ωB97X-D3(BJ) predicts that gaseous GaCl2(iPr-amd)⁺ (doublet, cation of: dichloro(N,N'-diisopropylacetamidinato)gallium) has a charge on the Ga atom from Hirshfeld population analysis (HPA) of 0.50 e, a Hirshfeld net atomic charge on each chlorine of -0.16 e, a Hirshfeld charge on the N,N'-diisopropylacetamidinato ligand of 0.83 e, a Hirshfeld spin density on Ga of 0.02, a Hirshfeld spin population per Cl atom of 0.00 and a Hirshfeld spin population on the N,N'-diisopropylacetamidinato ligand of 0.98.